Simulation summary

Ag5AuZn4 (C2/m); r2SCAN; Ag-4d N(EF) per eV per Ag atom: 0.033; Au-5d N(EF) per eV per Au atom: 0.062; Zn-3d N(EF) per eV per Zn atom: 0.005